Calculated properties

elementary step N₂O* → NO* + N* on CH₂CHCHCH₂-covered Mo(110) with 1.8 preadsorbed CH₂CHCHCH₂ per nm², cell cross-section 1.12 nm^2 by harmonic transition-state theory on rev-vdW-DF2 (remark: this method missed its lab check on clean surfaces' barriers; the layer rearranges into a lower form than its reference; the layer has a lower arrangement that the search missed; the layer rearranges into a higher form than its reference, and a lower one may exist) => log10 of the site-normalized backward rate constant in s⁻¹ at unit coverages, 300 °C -11.0
a Ga vacancy near the interface of SiO2 on the polar faces of Al0.25Ga0.75N, 1.2 Å into the Al0.25Ga0.75N from interface 2, the N face, (000-1), of Al0.25Ga0.75N against SiO2, at a site bonded to 4 N by DFT (r2SCAN) (remark: one site in one model; the defect moves or rebonds away from this site; includes a wider rearrangement of the stack; not converged with the cell's size; the same calculation in HSE06 missed its lab check) => (+3/+2) charge transition level above the VBM of Al₀.₂₅Ga₀.₇₅N 0.59 eV, (+1/-2) charge transition level above the VBM of Al₀.₂₅Ga₀.₇₅N 1.29 eV
fourth transition state in the aqueous cleavage of the Si-N bond of Si(NH2)2(OH)-NH2 (a cluster model of silicon nitride) by H3PO4 with H3O⁺, 3 further explicit waters, etchant at 1 mol/L, its parts already together, associative path; at this point: H transfer by B3LYP-D4/C-PCM => Si–N distance to the leaving group 1.959 angstrom, magnitude of the imaginary frequency ν‡ 518 cm-1
W (Im-3m, no. 229), Cl randomly substituted for W, defect-to-lattice-site ratio 6.0:100 by DFT (PBEsol) (remark: many defects may have changed form on relaxing) => calculated density 18.6 g cm⁻³, volumetric strain with respect to the ideal crystal with an equal number of sites (error bar of at least 0.5 percentage points) 0.3 %